We ran r2SCAN+D3(BJ) on BaSrZnSi in R3m and found that its density of electronic states g(E) within roughly 0.2 eV on either side of the Fermi level is 0.412 states/eV per atom and its mean Fermi speed is 2.653 10⁵ m/s.

When LaCoP in I41md is calculated with r2SCAN+rVV10 (remark: doubtful: a missing or small moment may come from starting with too little spin, or none), the density of electronic states g(E) within roughly 0.2 eV on either side of the Fermi level is 0.981 states/eV per atom.